compound	case	functional	remark	result
a-InGaO (In:Ga = 3:1)	O atom (of a hydroxyl; neighbours In at 2.15 Å (which has 5 O), In at 2.34 Å (6 O), In at 2.37 Å (6 O); H at 0.975 Å; 0.98 Å from the defect) at interstitial H (charge -1; as a hydroxyl; nearest metals In at 2.5 Å, In at 2.5 Å, In at 2.8 Å, In at 3.0 Å and In at 3.3 Å)	DFT-r2SCAN	such values missed their lab check; a learned potential made the glass; it may ionize in a larger cell; metals trap two of the electrons, and in HSE06 such forms are almost never as stable as charge +1; includes a lasting rearrangement of the glass	nuclear quadrupole coupling constant C_Q of ¹⁷O -5.64 MHz; EFG asymmetry parameter η 0.40
a-InZnO (In:Zn = 1:2)	O atom (of a hydroxyl; neighbours Zn at 2.07 Å (which has 5 O), In at 2.25 Å (5 O), In at 2.26 Å (4 O); H at 0.993 Å; 0.99 Å from the defect) at interstitial H (charge -1; as a hydroxyl; nearest metals Zn at 2.4 Å, Zn at 2.4 Å, Zn at 2.4 Å, Zn at 2.4 Å and In at 2.5 Å)	LAK on r2SCAN geometries	such values missed their lab check; a learned potential made the glass; it may ionize in a larger cell; metals trap two of the electrons, and in HSE06 such forms are almost never as stable as charge +1	nuclear quadrupole coupling constant C_Q of ¹⁷O -5.00 MHz; EFG asymmetry parameter η 0.15
a-GaZnO (Ga:Zn = 1:2)	O atom (bonded to 4 Zn; 2.98 Å from the defect) at an O vacancy holding one H (charge -1; as H on metal; the missing O was bonded to 1 Ga and 3 Zn; nearest metals Zn at 1.3 Å, Ga at 1.7 Å, Zn at 2.0 Å, Zn at 2.1 Å and Zn at 3.2 Å)	LAK on r2SCAN geometries	such values missed their lab check; a learned potential made the glass; it may ionize in a larger cell; metals trap two of the electrons, and in HSE06 such forms are almost never as stable as charge +1	nuclear quadrupole coupling constant C_Q of ¹⁷O 2.18 MHz
a-InGaO (In:Ga = 2:1)	O atom (bonded to 2 In and 1 Ga at 1.92 to 2.15 Å), pristine, quenched model 5	LAK on r2SCAN geometries	such values missed their lab check; a learned potential made the glass	nuclear quadrupole coupling constant C_Q of ¹⁷O 3.51 MHz
a-GaZnO (Ga:Zn = 1:1)	O atom (bonded to 2 Ga and 2 Zn; 3.94 Å from the defect) at interstitial H (charge -1; as a hydroxyl; nearest metals Zn at 2.2 Å, Zn at 2.5 Å, Ga at 2.7 Å, Ga at 2.8 Å and Ga at 3.0 Å)	DFT-r2SCAN	such values missed their lab check; a learned potential made the glass; metals trap two of the electrons; the sign means little, as η is near 1	nuclear quadrupole coupling constant C_Q of ¹⁷O -2.44 MHz; EFG asymmetry parameter η 0.97
amorphous In-Zn oxide (In:Zn = 2:1)	O atom (bonded to 2 In and 2 Zn; 2.90 Å from the defect) at an O vacancy holding two H (charge 0; as two H on metals; the missing O was bonded to 2 In and 2 Zn; nearest metals Zn at 2.1 Å, In at 2.3 Å, In at 2.5 Å, In at 3.0 Å and Zn at 3.3 Å)	DFT-r2SCAN	such values missed their lab check; a learned potential made the glass; includes a lasting rearrangement of the glass; the sign means little, as η is near 1	nuclear quadrupole coupling constant C_Q of ¹⁷O 1.39 MHz; EFG asymmetry parameter η 0.92
amorphous oxide with a metal composition of In:Ga:Zn = 4:2:3	O atom (bonded to 1 In and 2 Ga; to 2 In and 2 Ga without the defect; 3.05 Å from the defect) at an O vacancy (charge 0; the missing O was bonded to 2 In and 2 Zn; nearest metals Zn at 1.8 Å, In at 1.9 Å, Zn at 2.1 Å, In at 2.4 Å and Ga at 3.4 Å)	HSE06 on r2SCAN geometries	such values missed their lab check; a learned potential made the glass; the sign means little, as η is near 1	nuclear quadrupole coupling constant C_Q of ¹⁷O -3.00 MHz
amorphous oxide with a metal composition of In:Ga:Zn = 2:3:1	O atom (bonded to 2 In and 1 Ga; 3.14 Å from the defect) at an O vacancy (charge +2; the missing O was bonded to 1 In and 2 Ga; nearest metals Ga at 2.0 Å, In at 2.0 Å, Ga at 3.0 Å, Ga at 3.1 Å and Ga at 3.5 Å)	LAK on r2SCAN geometries	such values missed their lab check; a learned potential made the glass	nuclear quadrupole coupling constant C_Q of ¹⁷O 4.26 MHz
amorphous In-Ga oxide (In:Ga = 1:5)	O atom (bonded to 1 In and 2 Ga; 3.18 Å from the defect) at interstitial H (charge +1; as a hydroxyl; nearest metals Ga at 2.5 Å, Ga at 2.6 Å, In at 2.8 Å, Ga at 2.8 Å and Ga at 2.8 Å)	LAK on r2SCAN geometries	such values missed their lab check; a learned potential made the glass; includes a lasting rearrangement of the glass	nuclear quadrupole coupling constant C_Q of ¹⁷O 5.01 MHz
a-GaZnO (Ga:Zn = 2:1)	O atom (bonded to 2 Ga and 2 Zn; 3.06 Å from the defect) at interstitial H (charge -1; as H on metal; nearest metals Zn at 1.6 Å, Zn at 1.7 Å, Zn at 2.8 Å, Ga at 3.0 Å and Zn at 3.1 Å)	HSE06 on r2SCAN geometries	such values missed their lab check; a learned potential made the glass; usually not the lowest form at this charge	nuclear quadrupole coupling constant C_Q of ¹⁷O -1.60 MHz
a-InGaO (In:Ga = 1:2)	O atom (bonded to 2 In and 1 Ga; 2.30 Å from the defect) at interstitial H (charge +1; as a hydroxyl; nearest metals Ga at 2.4 Å, In at 2.6 Å, Ga at 3.1 Å, Ga at 3.2 Å and In at 3.2 Å)	DFT-r2SCAN	such values missed their lab check; a learned potential made the glass; includes a lasting rearrangement of the glass	nuclear quadrupole coupling constant C_Q of ¹⁷O 5.61 MHz; EFG asymmetry parameter η 0.44
amorphous oxide with a metal composition of In:Ga:Zn = 3:2:1	O atom (bonded to 4 In; 3.78 Å from the defect) at an O vacancy holding one H (charge -1; as H on metal; the missing O was bonded to 1 In, 1 Ga and 1 Zn; nearest metals In at 1.7 Å, Ga at 1.8 Å, Ga at 2.7 Å, Ga at 3.1 Å and In at 3.7 Å)	HSE06 on r2SCAN geometries	such values missed their lab check; a learned potential made the glass; metals trap two of the electrons, and in HSE06 such forms are almost never as stable as charge +1; includes a lasting rearrangement of the glass; the sign means little, as η is near 1	nuclear quadrupole coupling constant C_Q of ¹⁷O 2.93 MHz
amorphous oxide with a metal composition of In:Ga:Zn = 2:1:2	O atom (bonded to 3 In; 3.07 Å from the defect) at an O vacancy holding one H (charge +1; as H on metal; the missing O was bonded to 1 Ga and 3 Zn; nearest metals Zn at 2.0 Å, Zn at 2.2 Å, Ga at 2.3 Å, Zn at 2.7 Å and Zn at 3.3 Å)	LAK on r2SCAN geometries	such values missed their lab check; a learned potential made the glass	nuclear quadrupole coupling constant C_Q of ¹⁷O 2.45 MHz
amorphous Ga-Zn oxide (Ga:Zn = 5:1)	O atom (bonded to 3 Ga; 3.15 Å from the defect) at interstitial H (charge +1; as a hydroxyl; nearest metals Ga at 2.4 Å, Ga at 2.5 Å, Ga at 2.5 Å, Zn at 3.0 Å and Ga at 3.1 Å)	LAK on r2SCAN geometries	such values missed their lab check; a learned potential made the glass	nuclear quadrupole coupling constant C_Q of ¹⁷O 6.11 MHz
a-GaZnO (Ga:Zn = 1:5)	O atom (bonded to 4 Zn at 1.96 to 2.00 Å) (the lower in coupling of 2 such), pristine, quenched model 4	LAK on r2SCAN geometries	such values missed their lab check; a learned potential made the glass	nuclear quadrupole coupling constant C_Q of ¹⁷O -1.56 MHz
amorphous oxide with a metal composition of In:Ga:Zn = 1:1:2	O atom (bonded to 1 In, 1 Ga and 1 Zn; 2.82 Å from the defect) at an O vacancy with one H 4.8 Å away (charge -1; as H on metal; the missing O was bonded to 1 In and 2 Zn; the metals nearest to the vacant site are In at 1.4 Å, Zn at 2.0 Å, Zn at 2.5 Å, Zn at 3.1 Å and Zn at 3.3 Å)	DFT-r2SCAN	such values missed their lab check; a learned potential made the glass; metals trap two of the electrons, and in HSE06 such forms are almost never as stable as charge +1	nuclear quadrupole coupling constant C_Q of ¹⁷O -4.67 MHz; EFG asymmetry parameter η 0.89